crystal, system, method, remark, result
a-InGaZnO4 at a low density of 5.24 g/cm³, "O atom (bonded to 3 In; 2.15 Å from the defect) at interstitial H (charge +1; as a hydroxyl; nearest metals Zn at 2.5 Å, Zn at 2.6 Å, Zn at 2.6 Å, In at 2.7 Å and In at 3.2 Å)", LAK on r2SCAN geometries, such values missed their lab check; a learned potential made the glass; includes a lasting rearrangement of the glass, ¹⁷O NMR quadrupolar coupling parameter C_Q 3.37 MHz
"indium zinc oxide (amorphous, 1 In per 2 Zn)", "Zn atom (bonded to 4 O; 2.05 Å from the defect) at an O vacancy holding one H (charge -1; as H on metal; the missing O was bonded to 2 In and 2 Zn; nearest metals Zn at 1.9 Å, Zn at 2.0 Å, In at 2.2 Å, In at 2.4 Å and Zn at 3.3 Å)", r2SCAN, "such values missed their lab check; a learned potential made the glass; it may ionize in a larger cell; metals trap two of the electrons, and in HSE06 such forms are almost never as stable as charge +1", zinc-67 quadrupolar coupling C_Q -27.3 MHz; ηQ 0.11
Si2 on the Si-terminated (111) surface of C54-phase TiSi2, -, rev-vdW-DF2, this method missed its lab check, formation energy w.r.t. SiH4(g) + H2(g) -0.35 eV
O vacancy close to the interface between Al2O3 and the cation-terminated (001) surface of In0.5Ga0.5As, "0.8 Å into the amorphous Al2O3 from interface 2, the lower cation-terminated (001) face of In0.5Ga0.5As against Al2O3, at a site bonded to 1 Al + 1 Ga + 1 In", HSE06, one site in one model; one charge is only metastable; includes a wider rearrangement of the stack; this method missed its lab check; includes rebonding, "trap energy ET − Ev in In0.5Ga0.5As band-edge reference, vertical transition +1 → 0 0.50 eV; structural relaxation energy after vertical charging, q = +1 to q = 0 0.75 eV; ΔQ between the relaxed geometries of charge states +1 and 0 4.7 amu^½ Å"
clean Ru(0001), "Hf atom (in C6H18HfN3; bonded to 3 N, and to 3 Ru of the surface) of the adsorbed product of the step Hf(NMe2)4 → Hf(NMe2)3* + NMe2*, adsorption density 0.99 nm⁻²", PBEsol ΔSCF on r2SCAN+rVV10 geometries, not checked against measurements; the product may have lower forms; less sure for a transition metal in a compound, "core-level Hf 4f7/2 binding-energy shift (relative to Hf bonded to 4 N in gaseous Hf(NMe2)4, after adding the adsorbate-free surface's work function) -0.05 eV"
"polar orthorhombic (Pca21) ZrO2 with Al on 3.12% of the cation sites, Sc on 3.12% of the cation sites and compensating vacancies on 1.56% of the O sites", "stress-free, one quasi-random Zr30AlScO63 cell, single domain, axis 1 the long one and 3 along the polarization as counted from fluorite", PBEsol, not checked against measurements, C11 331 GPa; C22 367 GPa; C33 364 GPa; C23 124 GPa; C13 102 GPa; C12 135 GPa
polar orthorhombic (Pca21) Hf0.5Zr0.5O2 with Ti on 6.25% of the cation sites, "(111) epitaxial film, biaxial strain of -2%, alloy modelled by one Hf15Zr15Ti2O64 SQS, spatially uniform switching via a tetragonal structure", r2SCAN, the same calculation in r2SCAN+rVV10 missed its lab check; real films switch at far lower fields, "Ec,int from the path's maximum slope, forward direction 10.0 MV/cm; intrinsic coercive field from the maximum slope of the switching path, backward 9.0 MV/cm"
monoclinic HfO2, "substitutional P on the Hf site (P(Hf)), charge +1, atom: O with 1 P at 1.56 Å and 2 Hf at 2.26 to 2.27 Å, 1.6 Å from the defect", r2SCAN, -, ground-state q_Bader(O) -1.49 e; defect-induced change in the Bader charge on oxygen -0.20 e
H-passivated Si(001)-(2×1) with nonrebonded SB step edges, "reaction SnCl4(g) + H* → SnCl3* + HCl(g) (exchange with a surface group; the two bonds swap partners) at a surface Si atom at a step's edge, A = 4.73 nm² per surface cell", r2SCAN+rVV10, -, "zero-point vibrational energy (ZPVE) correction to the barrier height, measured from the adsorbed state -0.12 eV; ZPE(TS) − ZPE(separated reactants) -0.11 eV; zero-point energy correction to the adsorption energy before reaction 0.01 eV; change in zero-point energy from the separated reactants to the separated products -0.04 eV"
reaction AlCpI2* → AlI2* + (Cp)* on Al/Ni-terminated NiAl(110), -, harmonic transition-state theory on rev-vdW-DF2, this method missed its lab check on barriers, "log10 kf(200 °C) in s⁻¹ 8.8; log10 kf(300 °C) in s⁻¹ 9.2; log10 kf(400 °C) in s⁻¹ 9.5; log10 of the backward rate constant in site⁻¹ s⁻¹ at 300 °C and unit coverages 9.8; log10 γ at 300 °C, γ = reaction probability per gas-surface collision 0.0"
a Si dangling bond (backed by three C) near the interface of SiO2 on the polar faces of 4H-SiC, "0.8 Å into the 4H-SiC from interface 1, the Si face, (0001), of 4H-SiC against SiO2, total charge 0, reaction: Si-Cl + H2O → Si-OH + HCl", r2SCAN+rVV10, one path at one site in one model; an end point may not be fully relaxed; the path dips below its end; not checked against measurements, ΔE of the final state (reference: passivated site alone at q = 0 and free H2O) -0.54 eV
Ge_S point defect in suspended monolayer 1T-HfS2, -, HSE06, "a lower bound, as the guest's own compounds aren't counted; not checked against measurements", "energy of formation when neutral, hafnium-rich, taking germanium from its diamond-structure crystal 2.13 eV; energy of formation when neutral, sulfur-rich, taking germanium from its diamond-structure crystal 4.79 eV"
isolated V⁰–Br⁰ atom pair, "lowest state found, head-on (180° c.m. scattering), c.m. energies", scalar-relativistic MP2, not checked against measurements, distance of closest approach r0 at E = 30 eV 1.301 angstrom; distance of closest approach r0 at E = 100 eV 1.031 angstrom; distance of closest approach r0 at E = 300 eV 0.794 angstrom; distance of closest approach r0 at E = 1000 eV 0.550 angstrom
gas-phase reaction LaEtCl2 → LaCl2 + Et, -, r2SCAN-D4//PBE0-D3(BJ), not checked against measurements, BDE_298 251.4 kJ/mol
"indium zinc oxide (amorphous, 1 In per 1 Zn)", "O atom (bonded to 1 In and 3 Zn; 3.36 Å from the defect) at an O vacancy (charge +2; the missing O was bonded to 3 In and 1 Zn; nearest metals Zn at 2.1 Å, In at 2.2 Å, In at 2.5 Å, In at 2.7 Å and Zn at 3.4 Å)", HSE06 on r2SCAN geometries, such values missed their lab check; a learned potential made the glass, ¹⁷O NMR quadrupolar coupling parameter C_Q 2.95 MHz
the reaction CH3O* → HCHO* + H* on Al-terminated γ-TiAl(110), -, harmonic transition-state theory on rev-vdW-DF2, this method missed its lab check on barriers, log10 kf(200 °C) in s⁻¹ -1.5; log10 kf(300 °C) in s⁻¹ 0.8; log10 kf(400 °C) in s⁻¹ 2.5; log10 of the backward rate constant in site⁻¹ s⁻¹ at 300 °C and unit coverages -0.3